Computed values

- Li2BaMgP2O8 (P-3, #147): DFT-r2SCAN magnetic moment 0.0 μB/atom
- In3AsS2 (Pmn21, #31): r²SCAN+rVV10 magnetic moment 0.0 μB/atom